Calculated properties

1. gaseous RuOI⁻, quintet, anion of: iodooxoruthenium: ωB97X-D3(BJ) charge on the Ru atom from Hirshfeld population analysis (HPA) 0.11 e, charge on the O atom from Hirshfeld population analysis (HPA) -0.56 e, charge on the I atom from Hirshfeld population analysis (HPA) -0.55 e, Hirshfeld N$_α$ − N$_β$ for the Ru atom 3.19, Hirshfeld N$_α$ − N$_β$ for the O atom 0.67, Hirshfeld N$_α$ − N$_β$ for the I atom 0.14
2. aqueous oxidation of the Si-Si bond of Si(OSiH3)2(SiH3)-SiH3 (a cluster model of silicon under its native oxide) by HO2⁻, microsolvated by 3 additional H2O, c(etchant) = 1 mol/L, oxidation in multiple steps: B3LYP-D4/C-PCM (remark: this method missed its lab check; rough, as its top isn't a saddle) free energy difference at 25 °C between the two points that fix the ωB97M-V barrier (upper minus lower) 28.9 kJ/mol
3. α-Ga$_2$O$_3$ in R$\bar{3}$c, no. 167, $\mathrm{Pt_{Ga}}$, μ$_i$ = μ$_i$(pure element) for every species: r2SCAN with HSE06 band edges (remark: not checked against measurements) formation energy for E$_F$ in the middle of the band gap 3.93 eV, q minimizing the formation energy E$_f$(q) at E$_F$ = E$_g$/2 above the VBM 1 e
4. clean Cu(111), reaction [C6H6N]* + Hf(OiPr)4 → OiPr* + [C6H6N]Hf(OiPr)3 (Hf(OiPr)4 = tetraisopropoxohafnium) at a full inhibitor layer of aniline (bound by aniline → C6H6N* + ½ H2; 5.4 per nm²), less one molecule per cell,, at a gas pressure of 10 Pa, in a 1.48 nm² simulation cell: transition-state theory on rev-vdW-DF2//r2SCAN+rVV10 (remark: not checked against measurements; a surface atom is drawn up, over an unknown barrier; an inhibitor lifts off the surface, over an unknown barrier; from a constrained structure, not a true saddle; with estimated vibrations) log10 of the first-order rate constant for reaction of the adsorbed species, in s⁻¹, at 250 °C -14.7
5. gas-phase dissociation GaMe3(PH3)⁻ → GaMe2(PH3)⁻ + CH3: ωB97M-V//ωB97X-D3(BJ) (remark: not checked against measurements; the ion is at best metastable; a dipole-bound anion wouldn't show in this basis) 0 K dissociation energy 2.14 eV
6. α-quartz SiO$_2$ in P3$_2$21, no. 154, $\mathrm{B_{Si}}$, N↑ − N↓ equivalent to 1 μB at q = 0 and 0 μB at q = -1: HISS (remark: such values missed their lab check) vertical emission energy for radiative electron capture at charge state 0 3.63 eV, E$_{abs}$ for electron photoemission to the conduction band from q = -1 (vertical) 7.95 eV, photon energy of vertical emission on hole capture at charge -1, if radiative 1.02 eV, vertical hole photoionization energy of the defect in charge state 0 5.34 eV
7. ordered Hf$_{0.5}$Zr$_{0.5}$O$_2$ in Pc, no. 7, $\mathrm{Cr_{i}}$ diffusion, an ordered alloy, path: the lowest for long-range travel along one line, charge 0: DFT (r2SCAN) (remark: a change of spin could lower the barrier; a rival form or path lies close; the supercell may bias an open shell's anisotropy; not checked against measurements) ∂E$_m$/∂ε$_{biax}$ in the (001) plane, tensile strain positive -190 meV/%, strain coefficient of the migration energy under uniaxial tension along [100] -110 meV/%
8. gas-phase dissociative electron attachment e⁻ + SnMe(vinyl) → SnMe + C2H3⁻: B2GP-PLYP-D3(BJ)//ωB97X-D3(BJ) (remark: not checked against measurements) minimum energy thermochemically required for the reaction at 0 K 2.22 eV